DFT results

compound & symmetry & case & method & result & measured \\
\hline
Li$_2$TiTeO$_6$ & #225 & - & DFT (r2SCAN) & ρ$_{calc}$ 4.269 g cm⁻³; avg. NN distance r$_{NN}$ 2.053 angstrom; unit-cell edge length a 7.629 angstrom; mean distance d$_{avg}$ of the 12 nearest atoms from the Li site 2.697 angstrom & - \\
Ba$_2$AuCu$_2$ & #166 & - & DFT (r2SCAN) & ρ$_{calc}$ 6.035 g cm⁻³; avg. NN distance r$_{NN}$ 2.788 angstrom; unit-cell edge length a 4.457 angstrom; unit cell dimension c 28.73 angstrom; mean distance d$_{avg}$ of the 6 nearest atoms from the Au site 2.616 angstrom & - \\
Zn$_5$Ga$_2$S$_8$ & #119 & - & DFT (r2SCAN) & ρ$_{calc}$ 3.972 g cm⁻³; avg. NN distance r$_{NN}$ 2.291 angstrom; unit-cell edge length a 7.572 angstrom; unit cell dimension c 10.54 angstrom; mean distance d$_{avg}$ of the 4 nearest atoms from the Ga site 2.301 angstrom & - \\
Ba$_2$Zn$_2$SnAs & #187 & - & DFT (r2SCAN) & ρ$_{calc}$ 5.633 g cm⁻³; avg. NN distance r$_{NN}$ 2.945 angstrom; unit-cell edge length a 4.549 angstrom; unit cell dimension c 9.856 angstrom; mean distance d$_{avg}$ of the 3 nearest atoms from the Zn site 2.626 angstrom & - \\
B2 rhodium aluminide & - & biaxially strained by -1% in the (110) plane & DFT (r2SCAN) & ρ$_{calc}$ 8.274 g cm⁻³; avg. NN distance r$_{NN}$ 2.553 angstrom; shortest bond length from Al to its first coordination sphere 2.553 angstrom; longest Al bond length in the first coordination shell 2.583 angstrom; strain along the (110) plane normal 0.734 % & unstrained RhAl (Pm-3m): density = 8.1 g/cm³ (X-ray) \\
MgZnGe$_2$As$_4$ & #7 & - & hybrid DFT (HSE06) & ρ$_{calc}$ 4.662 g cm⁻³; avg. NN distance r$_{NN}$ 2.454 angstrom; unit-cell edge length a 6.669 angstrom; b-axis lattice constant 6.977 angstrom; unit cell dimension c 10.55 angstrom; interaxial angle β in the conventional cell 129.1 ° & - \\
InAl$_5$P$_4$Bi$_2$ & #156 & - & DFT (r2SCAN) & ρ$_{calc}$ 4.456 g cm⁻³; avg. NN distance r$_{NN}$ 2.461 angstrom; unit-cell edge length a 4.074 angstrom; unit cell dimension c 20.52 angstrom; mean distance d$_{avg}$ of the 4 nearest atoms from the Bi site 2.712 angstrom & - \\
LaTeF & #166 & - & DFT (r2SCAN) & ρ$_{calc}$ 5.484 g cm⁻³; avg. NN distance r$_{NN}$ 2.862 angstrom; unit-cell edge length a 4.397 angstrom; unit cell dimension c 30.98 angstrom; mean distance d$_{avg}$ of the 4 nearest atoms from the Te site 3.198 angstrom & - \\
MgScIrCu & F-43m & - & DFT (r2SCAN) & ρ$_{calc}$ 8.499 g cm⁻³; avg. NN distance r$_{NN}$ 2.742 angstrom; unit-cell edge length a 6.333 angstrom; mean distance d$_{avg}$ of the 8 nearest atoms from the Cu site 2.742 angstrom & - \\
In$_2$AlAs$_2$Sb & #156 & - & DFT (r2SCAN) & ρ$_{calc}$ 5.093 g cm⁻³; avg. NN distance r$_{NN}$ 2.622 angstrom; unit-cell edge length a 4.318 angstrom; unit cell dimension c 10.67 angstrom; mean distance d$_{avg}$ of the 4 nearest atoms from the As site 2.623 angstrom & - \\
In4AlAs4Sb & R3m & - & DFT (r2SCAN) & ρ$_{calc}$ 5.261 g cm⁻³; avg. NN distance r$_{NN}$ 2.608 angstrom; unit-cell edge length a 4.331 angstrom; unit cell dimension c 52.92 angstrom; mean distance d$_{avg}$ of the 4 nearest atoms from the Al site 2.607 angstrom & - \\
ordered Lu$_2$Te$_{2.5}$S$_{0.5}$ & #6 & - & hybrid DFT (HSE06) & ρ$_{calc}$ 6.985 g cm⁻³; avg. NN distance r$_{NN}$ 2.869 angstrom; unit-cell edge length a 7.337 angstrom; b-axis lattice constant 4.244 angstrom; unit cell dimension c 10.85 angstrom; interaxial angle β in the conventional cell 105.5 ° & - \\
Ca$_2$AuAs & #225 & - & hybrid DFT (HSE06) & ρ$_{calc}$ 6.113 g cm⁻³; avg. NN distance r$_{NN}$ 3.143 angstrom; unit-cell edge length a 7.259 angstrom; mean distance d$_{avg}$ of the 8 nearest atoms from the Ca site 3.143 angstrom & - \\
La$_2$Au$_3$Ag & #25 & - & DFT (r2SCAN) & ρ$_{calc}$ 11.05 g cm⁻³; avg. NN distance r$_{NN}$ 2.912 angstrom; unit-cell edge length a 3.749 angstrom; b-axis lattice constant 4.730 angstrom; unit cell dimension c 8.275 angstrom; mean distance d$_{avg}$ of the 3 nearest atoms from the Ag site 2.720 angstrom & - \\
In$_2$AgZn & #6 & - & DFT (PBEsol) & ρ$_{calc}$ 8.250 g cm⁻³; avg. NN distance r$_{NN}$ 2.716 angstrom; unit-cell edge length a 3.702 angstrom; b-axis lattice constant 4.318 angstrom; unit cell dimension c 5.380 angstrom; interaxial angle β in the conventional cell 109.4 ° & - \\
Y$_4$Fe$_4$BC$_3$ & #107 & - & DFT (r2SCAN) & ρ$_{calc}$ 5.748 g cm⁻³; avg. NN distance r$_{NN}$ 2.226 angstrom; unit-cell edge length a 4.845 angstrom; unit cell dimension c 15.40 angstrom; mean B–neighbor distance (4 nearest neighbors) 2.011 angstrom; mean C–neighbor distance (4 nearest neighbors) 1.942 angstrom & - \\
Hf4Ge4SeS3 & I4mm & - & DFT (r2SCAN) & ρ$_{calc}$ 9.197 g cm⁻³; avg. NN distance r$_{NN}$ 2.672 angstrom; unit-cell edge length a 5.158 angstrom; unit cell dimension c 16.01 angstrom; mean Se–neighbor distance (5 nearest neighbors) 2.747 angstrom; mean S–neighbor distance (5 nearest neighbors) 2.738 angstrom & - \\
Nb$_2$H & #12 & - & DFT (r2SCAN) & ρ$_{calc}$ 8.074 g cm⁻³; avg. NN distance r$_{NN}$ 1.934 angstrom; unit-cell edge length a 4.856 angstrom; b-axis lattice constant 3.258 angstrom; unit cell dimension c 4.893 angstrom; interaxial angle β in the conventional cell 96.90 ° & - \\
LiSeSbS & Pm & - & DFT (PBEsol) & ρ$_{calc}$ 4.514 g cm⁻³; avg. NN distance r$_{NN}$ 2.550 angstrom; unit-cell edge length a 3.970 angstrom; b-axis lattice constant 3.968 angstrom; unit cell dimension c 5.598 angstrom; interaxial angle β in the conventional cell 90.49 ° & - \\
AgPdZn2 & P4/mmm & - & DFT (r2SCAN) & ρ$_{calc}$ 9.772 g cm⁻³; avg. NN distance r$_{NN}$ 2.673 angstrom; unit-cell edge length a 4.270 angstrom; unit cell dimension c 3.216 angstrom; mean distance d$_{avg}$ of the 8 nearest atoms from the Ag site 2.673 angstrom & - \\
La$_2$Pd$_4$Pt$_3$AuAg$_2$ & #6 & - & DFT (r2SCAN) & ρ$_{calc}$ 12.59 g cm⁻³; avg. NN distance r$_{NN}$ 2.836 angstrom; unit-cell edge length a 5.408 angstrom; b-axis lattice constant 5.409 angstrom; unit cell dimension c 7.671 angstrom; interaxial angle β in the conventional cell 90.14 ° & - \\
LiAgZn2 & Fm-3m & - & DFT (r2SCAN) & ρ$_{calc}$ 6.928 g cm⁻³; avg. NN distance r$_{NN}$ 2.674 angstrom; unit-cell edge length a 6.175 angstrom; mean distance d$_{avg}$ of the 8 nearest atoms from the Li site 2.674 angstrom & - \\
ordered Co$_2$Si$_{0.75}$Ge$_{0.25}$ & #221 & - & DFT (PBEsol) & ρ$_{calc}$ 7.232 g cm⁻³; avg. NN distance r$_{NN}$ 2.262 angstrom; unit-cell edge length a 5.245 angstrom; mean Si–neighbor distance (8 nearest neighbors) 2.258 angstrom; mean Ge–neighbor distance (8 nearest neighbors) 2.311 angstrom & - \\
Cs$_2$TeBr$_4$I$_2$ & #12 & - & DFT (r2SCAN) & ρ$_{calc}$ 4.355 g cm⁻³; avg. NN distance r$_{NN}$ 3.062 angstrom; unit-cell edge length a 13.84 angstrom; b-axis lattice constant 8.105 angstrom; unit cell dimension c 8.106 angstrom; interaxial angle β in the conventional cell 125.8 ° & - \\